Simulation summary

Q: What does a mean-field microkinetic model on RPBE//rev-vdW-DF2 (worse than guessing on published processes) give for thermal ALD of Mo on Mo(110) from Mo((CH3)3CN)2Cl2, then NH3 (doses: 10 Pa for 2 s then 100 Pa for 10 s, with 5 s purges) (remark: this model missed its lab check; the model has no sink for the precursor's carbon, so any that stays limits growth; no growth of Mo, with solid Mo2C favoured; that may be false, as this functional puts deposition too far uphill)?
A: The net growth per cycle (GPC) of Mo at 100 °C is 0.00 atoms/nm², the net growth per cycle (GPC) of Mo at 200 °C is 0.00 atoms/nm², the net growth per cycle (GPC) of Mo at 300 °C is 0.00 atoms/nm² and the net growth per cycle (GPC) of Mo at 400 °C is 0.00 atoms/nm².

Q: What does a mean-field microkinetic model on r2SCAN+rVV10//rev-vdW-DF2 (worse than guessing on published processes) give for the thermal ALD process for MoSi2 with MoO2Cl2 as the first precursor and Si2H6 as the second reactant on Si-terminated tetragonal MoSi2(112) (doses: 10 Pa for 2 s then 100 Pa for 10 s, with 5 s purges) (remark: this model missed its lab check; some by-products' volatility is assumed; saturation is unsure, as dense layers rebuild the surface; no growth of MoSi2, with solid SiO2 favoured; that may be false, as this functional puts deposition too far uphill)?
A: The net growth per cycle (GPC) of Mo at 200 °C is 0.00 atoms/nm², the net growth per cycle (GPC) of Si at 200 °C is 0.00 atoms/nm², the net growth per cycle (GPC) of Mo at 300 °C is 0.00 atoms/nm², the net growth per cycle (GPC) of Si at 300 °C is 0.00 atoms/nm², the net growth per cycle (GPC) of Mo at 400 °C is 0.00 atoms/nm² and the net growth per cycle (GPC) of Si at 400 °C is 0.00 atoms/nm².